{"formula": "amorphous Ga2O3", "case": "O atom (bonded to 3 Ga; 3.86 Å from the defect) at interstitial H (charge +1; as a hydroxyl; nearest metals Ga at 2.3 Å, Ga at 2.6 Å, Ga at 2.7 Å, Ga at 2.7 Å and Ga at 2.9 Å)", "xc": "HSE06 on r²SCAN geometries", "remark": "such values missed their lab check; a learned potential made the glass", "¹⁷O quadrupole coupling constant (C_Q) [MHz]": 5.12}